DFT results

Calculations on Ag₅CuSn₂ intermetallic (space group Pm, No. 6) (under biaxial strain of +2.4% in the (001) plane) with PBE yield a density of states within about 0.2 eV of the Fermi energy of 0.286 states/eV per atom. With PBEsol, we obtain for the zirconium molybdenum nitride Zr₃Mo₂N₅ (space group R3̄m, No. 166) (under biaxial strain of -0.5% in the (0001) plane) a density of states within about 0.2 eV of the Fermi energy of 0.478 states/eV per atom, a strain energy of 0.777 meV/atom and an average in-plane stress (tensile positive) of -2.121 GPa. Calculations on PtCu intermetallic (space group P6̄m2, No. 187) with r²SCAN yield a density of states within about 0.2 eV of the Fermi energy of 0.391 states/eV per atom and a mean carrier speed at the Fermi energy of 8.090 10⁵ m/s. With PBEsol, we obtain for Ge₃PdPt₃Si (space group Pm, No. 6) (under biaxial strain of -1.6% in the (010) plane) a density of states within about 0.2 eV of the Fermi energy of 0.238 states/eV per atom, a strain energy of 5.064 meV/atom and an average in-plane stress (tensile positive) of -3.186 GPa. With revPBE, we obtain for B2 AgMg a density of states within about 0.2 eV of the Fermi energy of 0.295 states/eV per atom and a mean carrier speed at the Fermi energy of 12.53 10⁵ m/s. Calculations on Ta2Si (space group I4/mcm) with PBEsol yield a density of states within about 0.2 eV of the Fermi energy of 0.557 states/eV per atom. Calculations on Ta3W2C5 (space group R-3m) with WC (remark: doubtful) yield a density of states within about 0.2 eV of the Fermi energy of 0.333 states/eV per atom. Calculations on A15 PbV₃ with r²SCAN yield a density of states within about 0.2 eV of the Fermi energy of 1.280 states/eV per atom.